Computed values

| Crystal | Space group | Functional | Unscreened free-carrier plasma energy ħω_p [eV] | Lowest of the three principal unscreened plasma energies [eV] | Lowest-energy plasmon [eV] | Total solar absorptance of an opaque surface [%] | Luminous transmittance of a 10 nm thick film [%] | Hyperbolic bandwidth [eV] |
|---|---|---|---|---|---|---|---|---|
| ordered LaIn0.5Ga1.5 | Fmmm, orthorhombic | r²SCAN | 3.57 | 3.10 | 12.59 | 51 | 30 | 0.00 |
| Sc3Zr2 | C2/c | r²SCAN | 2.23 | 2.10 | 8.33 | 42 | 20 | 0.00 |